We ran transition-state theory on r2SCAN+rVV10 on H2 adsorbed on β-Si3N4(0001) with 6.0 OH and 6.0 NH per nm², carrying the product of Ru(dmbd)(CO)3 → Ru(dmbd)(CO)2* + CO (10 Pa gas pressure, 1.50 nm² cell) (remark: not checked against measurements; the slab has a lower form) and found that its log10(equilibrium coverage) of the molecularly adsorbed species at 250 °C, as a fraction of sites and with reactions neglected is -7.7.
We ran r2SCAN+rVV10 on the reaction C4H9S* + NH3 → BuSH + NH2* at a full inhibitor layer of butanethiol (bound by BuSH → C4H9S* + ½ H2; 5.7 per nm²) on bare Ru(0001) (1.57 nm² cell) (remark: this method missed its lab check on layers' densities and losses; a higher saddle may lie on the way; includes a rearrangement of the surface) and found that its E_TS − E_IS, with the adsorbed state as initial state (IS) is 1.38 eV.
We ran r2SCAN with spin–orbit coupling + Boltzmann transport with a constant mean free path on Y2Ni12P7 (P-6) (r2SCAN structure) (remark: the same calculation in r2SCAN missed its lab check; so anisotropic that a polycrystal's value can lie far from the mean) and found that its normal Hall coefficient at 295 K (low field along a, negative for n-type conduction) is 2.15 ×10⁻¹⁰ m³/C, its ordinary Hall resistivity per unit field ρ_H/B at 295 K for weak B along c (negative for electron-like conduction) is 10.0 ×10⁻¹⁰ m³/C and its ordinary Hall coefficient R_0 in the weak-field limit at 295 K, averaged over directions (negative for electron-like carriers) is 4.78 ×10⁻¹⁰ m³/C.
We ran r2SCAN ΔSCF on an In atom (with a share of the trapped electrons; neighbours O at 2.17, 2.21, 2.25 and 2.26 Å; nearest metal Ga at 2.75 Å; 1.69 Å from the defect) at an O vacancy (charge 0; the missing O was bonded to 1 In, 1 Ga and 1 Zn; nearest metals Ga at 1.5 Å, In at 1.7 Å, Zn at 2.0 Å, Ga at 3.1 Å and Zn at 3.5 Å) in amorphous In-Ga-Zn oxide (In:Ga:Zn = 2:1:1) (remark: not checked against measurements; a learned potential made the glass) and found that its E_B(In 3d) − ⟨E_B(In 3d, defect-free film)⟩ is 0.07 eV.
When aniline adsorbed on α-cristobalite SiO2(101) with 4.9 Si-H per nm² (1.63 nm² cell) is calculated with r2SCAN+rVV10, the minimum H(molecule)–O(surface) distance is 2.25 Å and the total Bader charge of the adsorbed molecule is 0.02 e.
When gaseous MgCl(SMe) (name: chloro(methanethiolato)magnesium) is calculated with ωB97X-D3(BJ), the net Hirshfeld charge on the Mg atom is 0.66 e, the net Hirshfeld charge on the Cl atom is -0.37 e and the Hirshfeld charge on the methanethiolato ligand is -0.29 e.
When an ordered monolayer of the thiol C8H18S (R-SH → RS* + ½ H2, R = octyl) on unmodified tungsten (110) (grafting density 4.04 molecules/nm², 2 per simulation cell) is calculated with BEEF-vdW on rev-vdW-DF2 geometries (remark: not checked against measurements), the reaction energy per molecule relative to the uncoated surface and gas-phase molecules (negative = favorable) is -2.58 eV and the WF of the uncoated surface is 5.07 eV.
We ran r²SCAN on a Zn atom (bonded to 4 O; 3.61 Å from the defect) at interstitial H (charge -1; as H on metal; nearest metals Ga at 1.6 Å, Ga at 2.0 Å, In at 2.6 Å, Zn at 3.5 Å and Zn at 3.5 Å) in InGaZnO4 quenched into the amorphous state at 270 K ps⁻¹ (remark: not checked against measurements; a learned potential made the glass; usually not the lowest form at this charge; without the cell's charged background, about 0.2 eV higher per unit of positive charge; with the core hole its sign may differ) and found that its initial-state contribution to the Zn 1s binding energy shift from the average over Zn atoms in the defect-free film is -0.44 eV and its initial-state Zn 1s core-level shift (CLS) from the same atom's binding energy in the pristine structure is -0.11 eV.